First-principles data

Ti (P63/mmc), freestanding 3.94-nm-thick (0001)-oriented thin film, at 300 K, for charge transport in the [11-20] direction in a slab of 17 atomic planes by PBEsol on rescaled r²SCAN geometries (remark: not checked against measurements; functionals differ widely on its moments) => ballistic Landauer conductance per unit width at μ − EF = -0.2 eV 32.9 G₀/nm, ballistic Landauer conductance per unit width at μ − EF = -0.1 eV 33.9 G₀/nm, ballistic Landauer conductance per unit width at μ − EF = +0.1 eV 42.2 G₀/nm, ballistic Landauer conductance per unit width at μ − EF = +0.2 eV 53.6 G₀/nm
TaN (P-6m2), freestanding 3.05-nm-thick (10-10)-oriented thin film, 24 atomic layers thick, inequivalent surfaces, Ta termination on top, current in the [1-210] direction at 300 K by RPBE on rescaled r²SCAN geometries (remark: not checked against measurements) => ballistic Landauer conductance per unit width at μ − EF = -0.2 eV 13.5 G₀/nm, ballistic Landauer conductance per unit width at μ − EF = -0.1 eV 12.0 G₀/nm, ballistic Landauer conductance per unit width at μ − EF = +0.1 eV 8.86 G₀/nm, ballistic Landauer conductance per unit width at μ − EF = +0.2 eV 6.85 G₀/nm